Calculated properties

Compound; System; Functional; Remark; Result
perovskite CaTiO₃ with 6 Ca replaced by La and 6 Ti by Al in a supercell of 8 formula units; one quasi-random cell, stress-free, space group Amm2; LDA; not checked against measurements; calculated energy band gap 2.84 eV
O vacancy with 2 added H atoms near the amorphous Al₂O₃/amorphous InGa₃Zn₂O₈ interface; 1.2 Å into the amorphous Al2O3 from interface 1; HISS; "one site in one model; a nearby site is lower; a lower state of another sort isn't counted; includes a wider rearrangement of the stack; a lower structure may be missing; the passivant doesn't stay bonded at the defect; its depth differs with its charge; not checked against measurements"; "energy released on binding 2 free H atoms, for E_F = E_VBM of amorphous InGa₃Zn₂O₈ 11.50 eV; binding energy against dissociation into 2 free H atoms (positive = bound), at E_F = E_V + E_g/2 of amorphous InGa₃Zn₂O₈ 7.69 eV"
gas-phase reaction GaMe2Cl + HF → GaMe2F + HCl; -; ωB97M(2)//PBE0-D3(BJ); "not checked against measurements; the saddle lies below the separated products; the reactants first form a complex; the barrier from the reactants' complex may be much higher"; H_TS − ΣH(separated reactants) at 298 K, one step -3.4 kJ/mol
La₂Si₂O₇ (amorphous); reaction La-O + H2O → La-OH + H-O of one molecule with one La-O bond, at one 2.51 Å bond picked as typical, with the attacked La bonded to 7 O, and the leaving O to 1 Si and 2 La at angles of 97° and 136° to the bond; PBE0-D3(BJ) on r2SCAN+rVV10 geometries; "not checked against measurements; a learned potential made the glass; other bonds change too; the search is unsure in glasses with a metal"; ΔE(free molecule + empty glass → pre-reaction complex) -0.28 eV
low-density amorphous InGaZnO₄ (5.53 g/cm³); "Zn atom (neighbours O at 1.89, 1.94, 2.07, 2.19 and 2.37 Å; nearest metal Ga at 2.92 Å; 3.93 Å from the defect) at interstitial H (charge 0; as H on metal; nearest metals Zn at 1.7 Å, Zn at 1.8 Å, Ga at 3.1 Å, Zn at 3.4 Å and Ga at 3.6 Å)"; HSE06 on r2SCAN geometries; "a learned potential made the glass; the structure isn't a minimum in HSE06; this form is never the stable one in HSE06"; "s-projected atomic spin population (PAW sphere) -0.003 electrons; atomic p spin population (PAW sphere) -0.001 electrons; l = 2 spin population in the atom's PAW augmentation sphere 0.009 electrons"
AlN; cobalt substituting for aluminum (Co(Al)), in its lowest form at each charge; r2SCAN; not checked against measurements; "relaxation volume for q = -1, E_F at the VBM 3.7 Å³; relaxation volume in charge state -1 with the Fermi level at the conduction band minimum -3.0 Å³; dΔE_f/dε for (001) in-plane biaxial strain (positive in tension), q = -1, ε_F = 0 at the VBM -175 meV/%; rate of change of formation energy with axial tensile strain, stress applied along [100] only, charge -1, electron chemical potential at the valence band maximum -62 meV/%"
Mo(110) with half a monolayer of O adsorbed at three-fold hollows in a (2×1) pattern; -; r2SCAN on r2SCAN+rVV10 geometries; -; WF 5.09 eV
SiHN(CH₃)₂(a) → SiN(CH₃)₂(a) + H(a) on CoSi(100)-Co/Si; -; r2SCAN+rVV10//rev-vdW-DF2; "not checked against measurements; the slab's lower magnetic state isn't used"; energy change of the surface reaction, each species adsorbed on its own 0.51 eV